Computed values

DFT (r2SCAN) run on Al₂Pt₃Mg₃ (No. 193) finished: enthalpy of formation = -0.85 eV per atom
DFT (r2SCAN) run on Pd₅Sr₁₅O₂₄ (No. 5) finished: enthalpy of formation = -2.31 eV per atom
DFT (r2SCAN) run on In₃PtLa₂ (No. 194) finished: enthalpy of formation = -0.76 eV per atom
DFT (r2SCAN) run on HfCaTeO₆ (No. 163) finished: enthalpy of formation = -2.55 eV per atom
r2SCAN+rVV10 run on Sn₂USrS₆ (No. 146) finished: enthalpy of formation = -1.16 eV per atom
DFT (r2SCAN) run on Al₄MnZnSe₈ (No. 5) finished: enthalpy of formation = -1.00 eV per atom
DFT (r2SCAN) run on Rb2PbHgF6 (Fm-3m) finished: enthalpy of formation = -2.40 eV per atom
DFT (r2SCAN) run on PuO₃ (No. 221) finished: enthalpy of formation = -2.46 eV per atom
r2SCAN+U+rVV10 run on NiCu₂K₃Br₉ (No. 164) finished: enthalpy of formation = -1.04 eV per atom
DFT (r2SCAN) run on Y₃TbS₆ (No. 11) finished: enthalpy of formation = -2.40 eV per atom
r2SCAN+rVV10 run on RbHPo (No. 38) finished: enthalpy of formation = -0.59 eV per atom
DFT (r2SCAN) run on Sc6Sb5Se (C2/m) finished: enthalpy of formation = -1.24 eV per atom
r2SCAN+U+rVV10 run on CuPb₂Cs₃Cl₉ (No. 12) finished: enthalpy of formation = -1.64 eV per atom
r2SCAN+rVV10 run on BaRh (R-3m) finished: enthalpy of formation = -0.18 eV per atom
DFT (r2SCAN) run on SnPd₆V (No. 123) finished: enthalpy of formation = -0.39 eV per atom
DFT (r2SCAN) run on lorenzenite (Ti₂Na₂Si₂O₉) finished: enthalpy of formation = -3.01 eV per atom
r2SCAN+rVV10 run on Ca₂GeSe₄ (No. 40) finished: enthalpy of formation = -1.43 eV per atom
DFT (r2SCAN) run on Pu₂O₂Cl (No. 164) finished: enthalpy of formation = -3.05 eV per atom
r2SCAN+rVV10 run on YbLiFr₂I₆ (No. 225) finished: enthalpy of formation = -1.57 eV per atom
r2SCAN+U run on NaVO₅As (No. 14) finished: enthalpy of formation = -2.07 eV per atom
DFT (r2SCAN) run on Al₃Cu₁₀ (No. 176) finished: enthalpy of formation = -0.19 eV per atom
DFT (r2SCAN) run on RuSm₆O₁₂ (No. 148) finished: enthalpy of formation = -3.18 eV per atom
r2SCAN+rVV10 run on C₁₂H₂₀MgN₂ (No. 2) finished: enthalpy of formation = -0.13 eV per atom
r2SCAN+U run on FeBa₃Ge₅O₁₄ (No. 5) finished: enthalpy of formation = -2.33 eV per atom